- F6Li2V (space group P2/m, monoclinic): r2SCAN+rVV10 ΔEf -3.19 eV atom⁻¹
- ordered K0.5Na0.5LaVO4 (space group P4mm, tetragonal): SCAN ΔEf -2.99 eV atom⁻¹
- BaIrSn (space group P4/nmm, tetragonal): r2SCAN+rVV10 ΔEf -0.51 eV atom⁻¹
- In3N9Zr8 (space group R-3m, rhombohedral): r2SCAN ΔEf -1.57 eV atom⁻¹
- As2Sc3Te (space group I4/mmm, tetragonal): r2SCAN ΔEf -1.49 eV atom⁻¹
- La2LiNiO6 (space group R-3, rhombohedral): r2SCAN ΔEf -2.50 eV atom⁻¹
- NiZr3 (space group I-42m, tetragonal): r2SCAN ΔEf -0.18 eV atom⁻¹
- Cd32FO31 (space group Pm-3m, cubic), non-spin-polarized: r2SCAN+rVV10 ΔEf -1.33 eV atom⁻¹
- Bi2In4SnTe (space group I-42m, tetragonal): r2SCAN+rVV10 ΔEf -0.12 eV atom⁻¹
- BeN4W2 (space group R-3m, rhombohedral): r2SCAN+rVV10 ΔEf -0.35 eV atom⁻¹
- HfK8Mo6O24 (space group P2_1/c, monoclinic): r2SCAN ΔEf -2.39 eV atom⁻¹
- Cs2O7W2 (space group P2_12_12, orthorhombic): r2SCAN+U+rVV10 ΔEf -2.32 eV atom⁻¹